MoF<sub>5</sub> on tetragonal MoSi<sub>2</sub>(112) with Si termination by detailed balance with unit sticking on r2SCAN+rVV10//rev-vdW-DF2 (remark: the same calculation in rev-vdW-DF2 missed its lab check on binding energies) => common logarithm of the desorption rate coefficient k<sub>des</sub> in s⁻¹ at 200 °C -17.3, common logarithm of the desorption rate coefficient k<sub>des</sub> in s⁻¹ at 300 °C -11.1, common logarithm of the desorption rate coefficient k<sub>des</sub> in s⁻¹ at 400 °C -6.8
CH<sub>2</sub>CHCCH* on Ir(211) by detailed balance with unit sticking on r2SCAN+rVV10//rev-vdW-DF2 (remark: the same calculation in rev-vdW-DF2 missed its lab check on binding energies) => common logarithm of the desorption rate coefficient k<sub>des</sub> in s⁻¹ at 200 °C -31.0, common logarithm of the desorption rate coefficient k<sub>des</sub> in s⁻¹ at 300 °C -22.1, common logarithm of the desorption rate coefficient k<sub>des</sub> in s⁻¹ at 400 °C -15.9
NO* on Rh(211) by detailed balance with unit sticking on r2SCAN+rVV10//rev-vdW-DF2 (remark: the same calculation in rev-vdW-DF2 missed its lab check on binding energies; the slab's lower magnetic state isn't used) => common logarithm of the desorption rate coefficient k<sub>des</sub> in s⁻¹ at 200 °C -14.3, common logarithm of the desorption rate coefficient k<sub>des</sub> in s⁻¹ at 300 °C -9.0, common logarithm of the desorption rate coefficient k<sub>des</sub> in s⁻¹ at 400 °C -5.3
Al(N(CH3)2)2Br adsorbed on Al-terminated γ-TiAl(110) by detailed balance with unit sticking on optB88-vdW//rev-vdW-DF2 (remark: the same calculation in rev-vdW-DF2 missed its lab check on binding energies) => common logarithm of the desorption rate coefficient k<sub>des</sub> in s⁻¹ at 200 °C -10.2, common logarithm of the desorption rate coefficient k<sub>des</sub> in s⁻¹ at 300 °C -5.0, common logarithm of the desorption rate coefficient k<sub>des</sub> in s⁻¹ at 400 °C -1.3
HI(ads) on CoSi<sub>2</sub>(110) with Co/Si termination by detailed balance with unit sticking on optB88-vdW//rev-vdW-DF2 (remark: the same calculation in rev-vdW-DF2 missed its lab check on binding energies; some starts fell apart, so it may be short-lived) => common logarithm of the desorption rate coefficient k<sub>des</sub> in s⁻¹ at 200 °C 9.1, common logarithm of the desorption rate coefficient k<sub>des</sub> in s⁻¹ at 300 °C 9.9, common logarithm of the desorption rate coefficient k<sub>des</sub> in s⁻¹ at 400 °C 10.6
CH2NH adsorbed on Al-terminated θ-CuAl2(001) by detailed balance with unit sticking on RPBE//rev-vdW-DF2 (remark: the same calculation in rev-vdW-DF2 missed its lab check on binding energies) => common logarithm of the desorption rate coefficient k<sub>des</sub> in s⁻¹ at 200 °C -1.5, common logarithm of the desorption rate coefficient k<sub>des</sub> in s⁻¹ at 300 °C 1.9, common logarithm of the desorption rate coefficient k<sub>des</sub> in s⁻¹ at 400 °C 4.2
Ru(tmm)(CO)3 adsorbed on Ru(10-11), tmm: trimethylenemethane by detailed balance with unit sticking on rev-vdW-DF2 (remark: this method missed its lab check on binding energies) => common logarithm of the desorption rate coefficient k<sub>des</sub> in s⁻¹ at 200 °C -27.2, common logarithm of the desorption rate coefficient k<sub>des</sub> in s⁻¹ at 300 °C -19.1, common logarithm of the desorption rate coefficient k<sub>des</sub> in s⁻¹ at 400 °C -13.4
C6H6 adsorbed on N/Ti-terminated TiN(100) by detailed balance with unit sticking on rev-vdW-DF2 (remark: this method missed its lab check on binding energies) => common logarithm of the desorption rate coefficient k<sub>des</sub> in s⁻¹ at 200 °C 9.1, common logarithm of the desorption rate coefficient k<sub>des</sub> in s⁻¹ at 300 °C 10.1, common logarithm of the desorption rate coefficient k<sub>des</sub> in s⁻¹ at 400 °C 10.8
vtms adsorbed on Cu(111), vtms: vinyltrimethylsilane, SiC5H12 by detailed balance with unit sticking on rev-vdW-DF2 (remark: this method missed its lab check on binding energies) => common logarithm of the desorption rate coefficient k<sub>des</sub> in s⁻¹ at 200 °C 11.5, common logarithm of the desorption rate coefficient k<sub>des</sub> in s⁻¹ at 300 °C 12.5, common logarithm of the desorption rate coefficient k<sub>des</sub> in s⁻¹ at 400 °C 13.1
Al(CH<sub>3</sub>)I<sub>2</sub>* on Mo(110) by detailed balance with unit sticking on rev-vdW-DF2 (remark: this method missed its lab check on binding energies; a bond is so stretched that an adsorbate may be little more than its pieces; a pose with a barely broken bond is lower; some starts fell apart, so it may be short-lived) => common logarithm of the desorption rate coefficient k<sub>des</sub> in s⁻¹ at 200 °C -25.9, common logarithm of the desorption rate coefficient k<sub>des</sub> in s⁻¹ at 300 °C -18.3, common logarithm of the desorption rate coefficient k<sub>des</sub> in s⁻¹ at 400 °C -13.1
AlCl₂F on Al/Ir-terminated IrAl(110) by detailed balance with unit sticking on r2SCAN+rVV10//rev-vdW-DF2 (remark: the same calculation in rev-vdW-DF2 missed its lab check on binding energies) => common logarithm of the desorption rate coefficient k<sub>des</sub> in s⁻¹ at 200 °C -8.5, common logarithm of the desorption rate coefficient k<sub>des</sub> in s⁻¹ at 300 °C -4.0, common logarithm of the desorption rate coefficient k<sub>des</sub> in s⁻¹ at 400 °C -0.9
HI adsorbed on Ni-terminated δ-Ni2Si(100) (axes b < a < c) by detailed balance with unit sticking on RPBE//rev-vdW-DF2 (remark: the same calculation in rev-vdW-DF2 missed its lab check on binding energies) => common logarithm of the desorption rate coefficient k<sub>des</sub> in s⁻¹ at 200 °C 11.7, common logarithm of the desorption rate coefficient k<sub>des</sub> in s⁻¹ at 300 °C 12.1, common logarithm of the desorption rate coefficient k<sub>des</sub> in s⁻¹ at 400 °C 12.4
SiH<sub>3</sub>OC(CH<sub>3</sub>)(CHC(CH<sub>3</sub>)(O)) adsorbed at the Co/Si-terminated (100) face of CoSi by detailed balance with unit sticking on RPBE//rev-vdW-DF2 (remark: the same calculation in rev-vdW-DF2 missed its lab check on binding energies; a lower, chelated state may have been missed) => common logarithm of the desorption rate coefficient k<sub>des</sub> in s⁻¹ at 200 °C 9.2, common logarithm of the desorption rate coefficient k<sub>des</sub> in s⁻¹ at 300 °C 11.1, common logarithm of the desorption rate coefficient k<sub>des</sub> in s⁻¹ at 400 °C 12.4
RuCl₃ adsorbed on Ru/Si-terminated CsCl-type RuSi(110) by detailed balance with unit sticking on RPBE//rev-vdW-DF2 (remark: the same calculation in rev-vdW-DF2 missed its lab check on binding energies) => common logarithm of the desorption rate coefficient k<sub>des</sub> in s⁻¹ at 200 °C -9.5, common logarithm of the desorption rate coefficient k<sub>des</sub> in s⁻¹ at 300 °C -4.5, common logarithm of the desorption rate coefficient k<sub>des</sub> in s⁻¹ at 400 °C -1.0
NiCp2 adsorbed on Ni/Si-terminated NiSi(111) by detailed balance with unit sticking on r2SCAN+rVV10//rev-vdW-DF2 (remark: the same calculation in rev-vdW-DF2 missed its lab check on binding energies) => common logarithm of the desorption rate coefficient k<sub>des</sub> in s⁻¹ at 200 °C 0.7, common logarithm of the desorption rate coefficient k<sub>des</sub> in s⁻¹ at 300 °C 3.8, common logarithm of the desorption rate coefficient k<sub>des</sub> in s⁻¹ at 400 °C 6.0
SiH<sub>3</sub>CH<sub>3</sub> adsorbed on C49 TiSi<sub>2</sub>(021) with Si termination (a < c < b setting) by detailed balance with unit sticking on r2SCAN+rVV10//rev-vdW-DF2 (remark: the same calculation in rev-vdW-DF2 missed its lab check on binding energies) => common logarithm of the desorption rate coefficient k<sub>des</sub> in s⁻¹ at 200 °C 12.5, common logarithm of the desorption rate coefficient k<sub>des</sub> in s⁻¹ at 300 °C 13.0, common logarithm of the desorption rate coefficient k<sub>des</sub> in s⁻¹ at 400 °C 13.2
cyclo[C(CH<sub>3</sub>)(SiH<sub>3</sub>)CHCHCHCH] on Si-terminated PtSi(011) (axes b < a < c) by detailed balance with unit sticking on optB88-vdW//rev-vdW-DF2 (remark: the same calculation in rev-vdW-DF2 missed its lab check on binding energies) => common logarithm of the desorption rate coefficient k<sub>des</sub> in s⁻¹ at 200 °C 0.1, common logarithm of the desorption rate coefficient k<sub>des</sub> in s⁻¹ at 300 °C 3.3, common logarithm of the desorption rate coefficient k<sub>des</sub> in s⁻¹ at 400 °C 5.5
HI adsorbed on Si-terminated tetragonal WSi2(112) by detailed balance with unit sticking on optB88-vdW//rev-vdW-DF2 (remark: the same calculation in rev-vdW-DF2 missed its lab check on binding energies; some starts fell apart, so it may be short-lived) => common logarithm of the desorption rate coefficient k<sub>des</sub> in s⁻¹ at 200 °C 11.2, common logarithm of the desorption rate coefficient k<sub>des</sub> in s⁻¹ at 300 °C 11.7, common logarithm of the desorption rate coefficient k<sub>des</sub> in s⁻¹ at 400 °C 12.1
SiCl<sub>3</sub>I/HfSi(210) adsorption system (Si-terminated surface, crystal axes chosen so that b < c < a) by detailed balance with unit sticking on optB88-vdW//rev-vdW-DF2 (remark: the same calculation in rev-vdW-DF2 missed its lab check on binding energies; an adsorbate has partly split) => common logarithm of the desorption rate coefficient k<sub>des</sub> in s⁻¹ at 200 °C -6.6, common logarithm of the desorption rate coefficient k<sub>des</sub> in s⁻¹ at 300 °C -2.6, common logarithm of the desorption rate coefficient k<sub>des</sub> in s⁻¹ at 400 °C 0.2
SiCl<sub>3</sub>F adsorbate on Si-terminated RhSi(011) with the MnP structure (lattice axes b < a < c) by detailed balance with unit sticking on r2SCAN+rVV10//rev-vdW-DF2 (remark: the same calculation in rev-vdW-DF2 missed its lab check on binding energies) => common logarithm of the desorption rate coefficient k<sub>des</sub> in s⁻¹ at 200 °C 11.5, common logarithm of the desorption rate coefficient k<sub>des</sub> in s⁻¹ at 300 °C 12.2, common logarithm of the desorption rate coefficient k<sub>des</sub> in s⁻¹ at 400 °C 12.6
CHCCHCHCCH* on W(110) by detailed balance with unit sticking on rev-vdW-DF2 (remark: this method missed its lab check on binding energies) => common logarithm of the desorption rate coefficient k<sub>des</sub> in s⁻¹ at 200 °C -70.7, common logarithm of the desorption rate coefficient k<sub>des</sub> in s⁻¹ at 300 °C -54.8, common logarithm of the desorption rate coefficient k<sub>des</sub> in s⁻¹ at 400 °C -43.6
CO<sub>2</sub> adspecies on the Si termination of Mo<sub>3</sub>Si(110) by detailed balance with unit sticking on r2SCAN+rVV10//rev-vdW-DF2 (remark: the same calculation in rev-vdW-DF2 missed its lab check on binding energies) => common logarithm of the desorption rate coefficient k<sub>des</sub> in s⁻¹ at 200 °C 11.7, common logarithm of the desorption rate coefficient k<sub>des</sub> in s⁻¹ at 300 °C 12.6, common logarithm of the desorption rate coefficient k<sub>des</sub> in s⁻¹ at 400 °C 13.1
CO(ads) on NiAl(110) with Al/Ni termination by detailed balance with unit sticking on optB88-vdW//rev-vdW-DF2 (remark: the same calculation in rev-vdW-DF2 missed its lab check on binding energies) => common logarithm of the desorption rate coefficient k<sub>des</sub> in s⁻¹ at 200 °C 3.2, common logarithm of the desorption rate coefficient k<sub>des</sub> in s⁻¹ at 300 °C 5.3, common logarithm of the desorption rate coefficient k<sub>des</sub> in s⁻¹ at 400 °C 6.8
AlH(N(CH3)2)2 adsorbed on Al/Sc-terminated Al3Sc(111) by detailed balance with unit sticking on RPBE//rev-vdW-DF2 (remark: the same calculation in rev-vdW-DF2 missed its lab check on binding energies) => common logarithm of the desorption rate coefficient k<sub>des</sub> in s⁻¹ at 200 °C 9.2, common logarithm of the desorption rate coefficient k<sub>des</sub> in s⁻¹ at 300 °C 10.7, common logarithm of the desorption rate coefficient k<sub>des</sub> in s⁻¹ at 400 °C 11.8
HCl adsorbed on Al-terminated Al3Ta(110) by detailed balance with unit sticking on r2SCAN+rVV10//rev-vdW-DF2 (remark: the same calculation in rev-vdW-DF2 missed its lab check on binding energies) => common logarithm of the desorption rate coefficient k<sub>des</sub> in s⁻¹ at 200 °C 11.3, common logarithm of the desorption rate coefficient k<sub>des</sub> in s⁻¹ at 300 °C 11.7, common logarithm of the desorption rate coefficient k<sub>des</sub> in s⁻¹ at 400 °C 11.9
AlCl2F adsorbed on Al-terminated Al3Ti(110) by detailed balance with unit sticking on r2SCAN+rVV10//rev-vdW-DF2 (remark: the same calculation in rev-vdW-DF2 missed its lab check on binding energies) => common logarithm of the desorption rate coefficient k<sub>des</sub> in s⁻¹ at 200 °C -6.6, common logarithm of the desorption rate coefficient k<sub>des</sub> in s⁻¹ at 300 °C -2.5, common logarithm of the desorption rate coefficient k<sub>des</sub> in s⁻¹ at 400 °C 0.3
CH3NCH2 adsorbed on Al-terminated RuAl(100) by detailed balance with unit sticking on r2SCAN+rVV10//rev-vdW-DF2 (remark: the same calculation in rev-vdW-DF2 missed its lab check on binding energies) => common logarithm of the desorption rate coefficient k<sub>des</sub> in s⁻¹ at 200 °C 1.7, common logarithm of the desorption rate coefficient k<sub>des</sub> in s⁻¹ at 300 °C 4.5, common logarithm of the desorption rate coefficient k<sub>des</sub> in s⁻¹ at 400 °C 6.4
AlCl₂F on Al/Rh-terminated RhAl(110) by detailed balance with unit sticking on optB88-vdW//rev-vdW-DF2 (remark: the same calculation in rev-vdW-DF2 missed its lab check on binding energies; some starts fell apart, so it may be short-lived) => common logarithm of the desorption rate coefficient k<sub>des</sub> in s⁻¹ at 200 °C -4.2, common logarithm of the desorption rate coefficient k<sub>des</sub> in s⁻¹ at 300 °C -0.5, common logarithm of the desorption rate coefficient k<sub>des</sub> in s⁻¹ at 400 °C 2.0
N<sub>2</sub>H<sub>4</sub>/β-Mo<sub>2</sub>N(001) (mixed Mo/N termination) by detailed balance with unit sticking on RPBE//rev-vdW-DF2 (remark: the same calculation in rev-vdW-DF2 missed its lab check on binding energies) => common logarithm of the desorption rate coefficient k<sub>des</sub> in s⁻¹ at 200 °C 9.2, common logarithm of the desorption rate coefficient k<sub>des</sub> in s⁻¹ at 300 °C 10.6, common logarithm of the desorption rate coefficient k<sub>des</sub> in s⁻¹ at 400 °C 11.6
HN(CH<sub>3</sub>)<sub>2</sub>(ads) on HfN(100) with Hf/N termination by detailed balance with unit sticking on r2SCAN+rVV10//rev-vdW-DF2 (remark: the same calculation in rev-vdW-DF2 missed its lab check on binding energies; the program warned about an electronic state) => common logarithm of the desorption rate coefficient k<sub>des</sub> in s⁻¹ at 200 °C 3.2, common logarithm of the desorption rate coefficient k<sub>des</sub> in s⁻¹ at 300 °C 5.5, common logarithm of the desorption rate coefficient k<sub>des</sub> in s⁻¹ at 400 °C 7.1